Computed values

Task: estimate the DFT (PBEsol) result for orthorhombic IrWO4 (space group Cmmm) (remark: without LO-TO splitting).
Answer: highest optical phonon frequency at Γ 749 cm-1